r2SCAN+SOC predicts that conduction electrons in rhombohedral ErTlS2 (R-3m, #166) has a Seebeck coefficient S at room temperature and doping concentration 1e+18 cm⁻³ of -601 μV K⁻¹, a Seebeck coefficient S at room temperature and doping concentration 1e+19 cm⁻³ of -403 μV K⁻¹, a Seebeck coefficient S at room temperature and doping concentration 1e+20 cm⁻³ of -210 μV K⁻¹ and a Seebeck coefficient S at room temperature and doping concentration 1e+21 cm⁻³ of -62 μV K⁻¹. r2SCAN+SOC predicts that holes in triclinic ordered SnSe1.5S0.5 (P-1, #2) (remark: The undoped crystal's own electrons and holes change the coefficient by 10 μV/K or more up to 10¹⁸ per cm³ at 600 K and up to 10¹⁹ at 900 K, and the second set's often at heavier doping and lower temperature too. Those values, of which some even have their sign reversed, hang on the gap, and on giving electrons and holes the same relaxation time. r2SCAN usually makes a gap too narrow. HSE06 gives these bands a gap of 1.06 eV) has a Seebeck coefficient S at room temperature and doping concentration 1e+18 cm⁻³ of 679 μV K⁻¹, a Seebeck coefficient S at room temperature and doping concentration 1e+19 cm⁻³ of 482 μV K⁻¹, a Seebeck coefficient S at room temperature and doping concentration 1e+20 cm⁻³ of 296 μV K⁻¹ and a Seebeck coefficient S at room temperature and doping concentration 1e+21 cm⁻³ of 127 μV K⁻¹. HSE06+SOC gives holes in rhombohedral K3CO3F (R-3c, #167) (remark: The holes are so heavy that they may hop rather than move in bands, which the calculation assumes) a Seebeck coefficient S at room temperature and doping concentration 1e+18 cm⁻³ of 710 μV K⁻¹, a Seebeck coefficient S at room temperature and doping concentration 1e+19 cm⁻³ of 512 μV K⁻¹, a Seebeck coefficient S at room temperature and doping concentration 1e+20 cm⁻³ of 315 μV K⁻¹ and a Seebeck coefficient S at room temperature and doping concentration 1e+21 cm⁻³ of 127 μV K⁻¹. HSE06+SOC gives conduction electrons in hexagonal K2Se2 (P-62m, #189) a Seebeck coefficient S at room temperature and doping concentration 1e+18 cm⁻³ of -484 μV K⁻¹, a Seebeck coefficient S at room temperature and doping concentration 1e+19 cm⁻³ of -291 μV K⁻¹, a Seebeck coefficient S at room temperature and doping concentration 1e+20 cm⁻³ of -131 μV K⁻¹ and a Seebeck coefficient S at room temperature and doping concentration 1e+21 cm⁻³ of -64 μV K⁻¹.